vapor-phase ligand metathesis of Ti(CH₃)Cl₃ with SiH₂I₂ giving TiCl₃I and SiH₂ICH₃
functional: ωB97X-D3(BJ)
Ti-C distance (reacting bond in the first reactant): 2.01 Å
Ti-C Mayer bond order (reacting bond in the first reactant): 1.20
Hirshfeld charge on the Ti in the first reactant: 0.45 e
Si-I distance (reacting bond in the second reactant): 2.41 Å
Si-I Mayer bond order (reacting bond in the second reactant): 1.18
Hirshfeld charge on the Si in the second reactant: 0.24 e

interstitial O near the interface of amorphous Al2O3 on amorphous In3GaZn2O8, 0.3 Å into the amorphous Al2O3 from interface 1, bonded to 3 Al at charge 0, bonded to 3 Al + 1 In at charge -2
functional: TASK
remark: one site in one model; shallow levels aren't counted; the defect moves or rebonds away from this site
stable charge with the Fermi level at the VBM of amorphous In3GaZn2O8: 0.00 e
stable charge with the Fermi level at the CBM of amorphous In3GaZn2O8: -2 e

bilayer of GaSe-type Ga2SSe (Se-Ga-Ga-S from the bottom) on SnS2 in AbC AccA stacking, sites lettered from the bottom, anions in capitals, strained to a common lattice
functional: rev-vdW-DF2 with spin-orbit coupling
remark: not checked against measurements
valence band maximum relative to the vacuum above (at 0.25 of the way from Γ to K): -6.225 eV
share of the valence band maximum on layer 1 from the bottom: 9 %
share of the valence band maximum on layer 2 from the bottom: 91 %
conduction band minimum relative to the vacuum above (at M): -5.579 eV
share of the conduction band minimum on layer 1 from the bottom: 96 %
share of the conduction band minimum on layer 2 from the bottom: 4 %

amorphous Ga2O3, O atom (bonded to 3 Ga at 1.83 to 2.01 Å) (the 5th highest in coupling of 5 such), defect-free, quenched sample 6
functional: LAK on r2SCAN geometries
remark: such values missed their lab check; a learned potential made the glass
quadrupole coupling C_Q of ¹⁷O: 4.31 MHz

A-La₂O₃, Sn-for-La substitution, net spin 1 μB at charge -2 and 0 μB at charge -3
functional: DD-r2SCAN
remark: one charge is never the lowest (negative U); the same atoms are lower as another defect
transition level above valence band (-2/-3): 4.76 eV
transition level below conduction band (-2/-3): 1.27 eV

Ir(111) (clean surface), C atom (in C5O5W; bonded to O and W, and to Ir of the surface; one of 2 alike) of the adsorbed product of the step W(CO)6 → W(CO)5* + CO*, coverage 0.98 per nm²
functional: r2SCAN+rVV10
remark: the product may have lower forms
bond length C-O: 1.17 Å
bond length C-W: 2.19 Å
bond length C-Ir (to the surface): 2.02 Å
height above the adsorbate-free surface's top heavy atom: 2.2 Å

reaction MoCp2* → Mo(Cp)* + (Cp)* on Mo(111)
functional: harmonic transition-state theory on RPBE//rev-vdW-DF2
remark: an adsorbate's ring lies on the surface, and has nearly left its metal
log10 of the forward rate constant in s⁻¹ (200 °C): 7.6
log10 of the forward rate constant in s⁻¹ (300 °C): 8.6
log10 of the forward rate constant in s⁻¹ (400 °C): 9.2

amorphous phase of GeS₂, reaction Ge-S + H2S → Ge-SH + H-S of one molecule with one Ge-S bond, at one 2.14 Å bond picked for a low transition state, with the attacked Ge bonded to 3 S, and the leaving S to 2 Ge at an angle of 100° to the bond
functional: PBE0-D3(BJ) on r2SCAN+rVV10 geometries
remark: the same calculation in r2SCAN+rVV10 missed its lab check on reaction energies; a learned potential made the glass; the attacked bond doesn't fully break
reaction energy (from the free gas and the empty glass, negative if favourable): -1.02 eV